First-principles data

Calculations on the recoil ejection of SiCl2 from the surface of non-crystalline SiO2 with OH, rearranged, then with added HCl at an areal density of 4.1 nm⁻² (center-of-mass impulse on SiCl2 along the outward normal, with its Si atom 2.29 Å below the highest atom and 2 Si-O bonds to the substrate, cell area 1.45 nm², T = 0 K) with r2SCAN meta-GGA (remark: a learned potential made the glass) yield a ⟨d(Si-O)⟩ to the surface before the kick of 1.62 Å, a mean Si–Cl bond distance within the group prior to the kick of 2.02 Å, a sum of Bader charges over the group's atoms prior to recoil of 1.61 e, a net Bader charge of the kicked silicon atom prior to recoil of 3.09 e and a pre-recoil average Bader net charge of the oxygen atoms bonded to it of -1.62 e.